Simulation summary

- Au3 Ca1 Cu1 Ga1 Si3 Y3 in No. 194: DFT-r2SCAN bulk modulus 88 GPa
- Al7 As9 Ga2 in No. 185: r2SCAN+rVV10 bulk modulus 77 GPa
- Ba2 Cs1 Ge4 La1 in No. 59: DFT-r2SCAN bulk modulus 25 GPa
- Co2 Fe1 Ga4 in No. 139: DFT-r2SCAN bulk modulus 133 GPa